Calculated properties

Q: What does r2SCAN+rVV10 give for a sheet of GeBi2Te4 in R-3m (2 layers)?
A: The electron effective mass is 0.12 m_e.

Q: What does PBEsol give for Al4ScYN6 in #8?
A: The electron effective mass is 0.76 m_e.

Task: estimate the LDA result for ScInN2 in R-3m.
Answer: electron effective mass 0.66 m_e

Q: What does PBE give for Ba3B6SnGeO16 in #1?
A: The electron effective mass is 0.80 m_e.

Task: estimate the r2SCAN result for ordered In0.25Al0.125Ga0.625As in #8.
Answer: electron effective mass 0.05 m_e

Task: estimate the LDA result for ZrHf2S4Se2 in #12 (remark: doubtful).
Answer: electron effective mass 0.46 m_e

Q: What does PBE give for ordered Mg0.5Cd0.25Hg0.25Te in #8?
A: The electron effective mass is 0.10 m_e.

Q: What does r2SCAN+D3(BJ) give for ordered BiSbSe1.5Te1.5 in #8?
A: The electron effective mass is 0.17 m_e.

Task: estimate the PBE+D3(BJ) result for Sn2NBr in #31 (remark: doubtful: the gap is so narrow that the bands may be inverted).
Answer: electron effective mass 0.22 m_e

Task: estimate the PBE result for ordered Rb0.5K0.5H in #166 (remark: doubtful).
Answer: electron effective mass 0.50 m_e

Task: estimate the revPBE result for Ga10AlSbP12 in P1 (remark: doubtful).
Answer: electron effective mass 0.55 m_e

Task: estimate the PBEsol result for ordered PbMo0.5W0.5O4 in #82.
Answer: electron effective mass 1.08 m_e